With SCAN, we obtain for the neutral Si(Ge) defect (site 2 of 4) in GeSi2 (space group P3m1) (silicon-rich, 36 atoms/cell) (remark: doubtful: it includes the strain energy of another functional's geometry) a formation energy of 0.04 eV. Calculations on a neutral Al-on-In antisite (site 3 of 3) in AlIn3P2As2 (space group Pm) (32-atom cell, from the pure elements) with PET-OMat-S (machine-learned potential) yield a formation energy of -0.56 eV. Calculations on neutral antisite vanadium on the Ta sublattice in C3Ta2V (space group P-3m1) (24-atom cell, chemical potentials of the pure elements) with PET-MAD-S 1.6 (machine-learned potential) yield a formation energy of 0.37 eV. Calculations on the neutral V(Ge) defect in ordered Ge0.5Si0.5O2 (space group I-4) (30-atom cell, chemical potentials of the pure elements) with PBE yield a formation energy of 8.89 eV. Calculations on the neutral V(Co) defect in 2H-AgCoO2 (space group P6_3/mmc) (32-atom cell, chemical potentials of the pure elements) with PBEsol yield a formation energy of 3.76 eV. Calculations on the neutral Sb(In) defect (next to 1 P and 3 Sb) in AsIn4P2Sb (space group R3m) (32-atom cell, chemical potentials of the pure elements) with PET-OMat-S (machine-learned potential) yield a formation energy of 1.01 eV. With PBEsol, we obtain for the neutral Li(i) defect in Al2Ga5InN8 (space group I-4m2) (32-atom cell, chemical potentials of the pure elements) a formation energy of 1.71 eV. With LDA, we obtain for a neutral Co vacancy (next to 6 Co, 1 Ge and 6 Si) in Co4GeSi3 (space group R3) (32-atom cell, from the pure elements) a formation energy of 1.64 eV. Calculations on the neutral V(Si) defect (site 1 of 4) in ordered W0.75Mo0.25Si2 (space group P2/m) (24-atom cell, chemical potentials of the pure elements) with SCAN (remark: doubtful: it includes the strain energy of another functional's geometry) yield a formation energy of 3.01 eV. With PBE, we obtain for the neutral V(Li) defect (site 2 of 2) in Li2NbO6Ta (space group R3) (40-atom cell, chemical potentials of the pure elements) (remark: doubtful: it includes the strain energy of another functional's geometry) a formation energy of 5.09 eV. Calculations on a neutral Si interstitial in GeSi9 (space group Cm) (30-atom cell, Ge-rich) with PBE (remark: doubtful) yield a formation energy of 3.58 eV. Calculations on the neutral V(W) defect (site 1 of 4) in STeW (space group P3m1) (36-atom cell, chemical potentials of the pure elements) with r²SCAN (remark: doubtful: it includes the strain energy of another functional's geometry) yield a formation energy of 2.26 eV. Calculations on the neutral V(S) defect in O3-CrKS2 (28-atom cell, chemical potentials of the pure elements) with PBE yield a formation energy of 3.10 eV. With PBEsol, we obtain for a neutral O vacancy in rutile TiO2 (space group P42/mnm) (24-atom cell, O-rich) a formation energy of 4.88 eV. Calculations on the neutral Zn(Hg) defect in ordered Hg0.5Zn0.5S (space group P3m1) (36-atom cell, chemical potentials of the pure elements) with r²SCAN yield a formation energy of -1.69 eV. With PBEsol, we obtain for a neutral C vacancy (next to 6 Nb) in Nb3WC4 (space group Pm-3m) (32-atom cell, from the pure elements) a formation energy of 0.51 eV. With vdW-DF, we obtain for the neutral V(Sn) defect (site 3 of 3) in ordered Sn0.3Si0.7 (space group Cm) (tin-rich, 30 atoms/cell) (remark: doubtful: it includes the strain energy of another functional's geometry) a formation energy of 1.38 eV. With PBEsol, we obtain for a neutral Li interstitial in Ga4AlAs5 (space group I-4) (30-atom cell, from the pure elements) a formation energy of 0.29 eV. With PBEsol+D3(BJ), we obtain for a neutral Zn vacancy (site 1 of 3) in Cd2Zn3S5 (space group Cm) (30-atom cell, from the pure elements) (remark: doubtful: it includes the strain energy of another functional's geometry) a formation energy of 4.26 eV. With PBEsol, we obtain for the neutral O(i) defect in Cu2O (space group Pn-3m) (oxygen-rich, 24 atoms/cell) a formation energy of 0.01 eV. Calculations on the neutral H(i) defect in Ba2O6ScTa (space group Pmm2) (30-atom cell, chemical potentials of the pure elements) with MACE-MPA-0 (machine-learned potential) yield a formation energy of 0.27 eV. Calculations on the neutral S(i) defect in S8SnTi3 (space group P-3m1) (36-atom cell, chemical potentials of the pure elements) with PBE+D3(BJ) yield a formation energy of 1.11 eV. Calculations on the neutral V(Zr) defect in ordered Hf0.5Zr0.5H2 (space group C2/m) (24-atom cell, chemical potentials of the pure elements) with PBE yield a formation energy of 2.43 eV. Calculations on the neutral V(Ge) defect (site 1 of 3) in ordered WGe0.75Si1.25 (space group Cm) (36-atom cell, chemical potentials of the pure elements) with PBEsol yield a formation energy of 1.82 eV. Calculations on the neutral V(Te) defect (next to 3 Bi and 3 Sb) in a sheet of BiSbTe3 (35-atom cell, chemical potentials of the pure elements) with PBE yield a formation energy of 1.57 eV. Calculations on the neutral V(Ti) defect in zinc-blende CTi (space group F-43m) (titanium-rich, 32 atoms/cell) with MACE-MPA-0 (machine-learned potential) yield a formation energy of 6.29 eV. With PW91, we obtain for the neutral Mg(Zn) defect (site 1 of 2) in ordered Mg0.5Zn0.5O (space group P3m1) (32-atom cell, chemical potentials of the pure elements) (remark: doubtful: it includes the strain energy of another functional's geometry) a formation energy of -2.47 eV. Calculations on a neutral H interstitial in Hf4CN3 (space group Pm-3m) (32-atom cell, from the pure elements) with revTPSS (remark: doubtful: it includes the strain energy of another functional's geometry) yield a formation energy of 1.66 eV. With PBE+D3(BJ), we obtain for the neutral H(i) defect in HfTe2 (space group P-3m1) (hafnium-rich, 27 atoms/cell) a formation energy of 0.39 eV. Calculations on the neutral B(i) defect in hexagonal Laves phase Al2Hf (aluminum-rich, 36 atoms/cell) with MACE-MPA-0 (machine-learned potential) yield a formation energy of 1.96 eV. Calculations on a neutral Cu interstitial in wolframite InTaO4 (space group P2/c) (24-atom cell, from the pure elements) with MACE-MPA-0+D3(BJ) (machine-learned potential) yield a formation energy of 3.11 eV. Calculations on a neutral S interstitial in Mo2S3Se (space group P3m1) (24-atom cell, from the pure elements) with optB88-vdW (remark: doubtful: it includes the strain energy of another functional's geometry) yield a formation energy of 3.40 eV.